[PBEsol] Si: the Si(001) surface with 1 Br, 1 Cl, 1 Si and 1 H added, structure e2a55b: energy referenced to the starting point = -0.32 eV
[DFT (r2SCAN)] SiO2: α-quartz with 1 B and 2 N added, and 1 O and 1 Si removed, structure 57e462: energy referenced to the starting point = -1.93 eV
[PBEsol] GaN: GaN with 1 C, 1 Ga and 1 O added, and 2 N removed, in charge state +1, structure 6585d8: energy referenced to the starting point = 0.12 eV
[PBEsol] MoTe2: monolayer MoTe2 with 3 Mo added, structure 429b9e: energy referenced to the starting point = -1.43 eV